{"compound": "InGaZnO₄", "space_group": "P2/m, no. 10", "system": "N interstitial, Ga and Zn ordered in rows, charge +1, spin 1, about Cs symmetry, nucleus: In with 5 O at 2.09 to 2.26 Å and 1 N at 2.26 Å, 2.26 Å from the atom with the most spin, mean of 2 alike", "method": "r2SCAN on HSE06 geometries", "remark": "this charge is never the stable one", "quadrupole coupling eQVzz/h of ¹¹⁵In [MHz]": 171, "net spin on the atom (in its Voronoi cell) [electrons]": 0.028}